Computed values

| formula | space group | case | theory | electron work function [eV] |
|---|---|---|---|---|
| Ta2AuAl | P4mm | (110) surface, 8.0 Å film | r2SCAN+SOC | 4.52 |
| trigonal ZrTi2Te6 | P-31m | two-dimensional (2D) nanosheet, 2 layers thick | DFT (LDA) | 5.19 |